Crystal	Symmetry	System	Method	Remark	Result
YAlO3	R-3c	-3.6% uniaxial strain along [0001], other dimensions held	HSE06@PBE	-	calculated smallest valence-to-conduction band gap at the same k-point 6.950 eV
Cu8S5Se3	No. 156	-	DFT (PBEsol)	-	ΔEf -0.17 eV/atom
NaHS	P21/m	-	HSE06@PBE	-	calculated smallest valence-to-conduction band gap at the same k-point 4.348 eV
InC	No. 186	-	DFT-LDA	-	D(E) averaged from about 0.2 eV below to about 0.2 eV above EF 0.668 states/eV per atom; Fermi velocity averaged over the Fermi surface 4.867 10⁵ m/s
HfSi2N4	No. 74	constrained to the GeSi2N4 lattice	GFN1-xTB (tight binding)	doubtful	conduction-band effective mass 0.97 m_e
Ag3Cu3Sn2	Pmm2	-1% biaxial strain in the (001) plane	DFT (PBEsol)	-	longest Ag–neighbour distance in the first coordination sphere 3.035 Å; out-of-plane strain normal to (001) 1.475 %
MgZn4S5	No. 119	-	DFT (PBE)	-	volume 20.7 A^3/atom
CdHgZn2S4	Cm	-3.6% biaxial strain in the (010) plane	DFT (PBE)	-	conduction-band effective mass 0.12 m_e
ZnLiAl	No. 99	-	DFT (PBE)	-	volume 17.2 A^3/atom
NbZr2GeO8	No. 25	-	SevenNet-0 (machine-learned potential)	without LO-TO splitting	highest-frequency Γ mode without LO–TO splitting 637 cm^-1
SrNiO2	No. 63	nonmagnetic calculation	DFT (PBE)	-	total energy minus that of the run with ferromagnetic starting moments 22.39 meV per Ni atom
Mn2Te3	No. 167	(0001) in-plane biaxial strain of +1.6%	DFT (PBEsol)	-	volume 22.5 A^3/atom
Cu2NF	No. 115	-	r2SCAN+rVV10	-	volume 11.4 A^3/atom
SnSiSSe3	No. 156	-	PBE+D3(BJ)	-	volume 22.4 A^3/atom
CsTiBr3	No. 194	ε_[1-100] = +2%, uniaxial	revPBE	-	D(E) averaged from about 0.2 eV below to about 0.2 eV above EF 0.762 states/eV per atom; DOS spin polarization near EF 80.91 %; largest local spin magnetic moment μ_spin 1.389 Bohr magnetons
Hf2NbMoN4	P-6m2	-0.5% biaxial strain in the (0001) plane	PET-OMAD-S (machine-learned potential)	-	volume 10.6 A^3/atom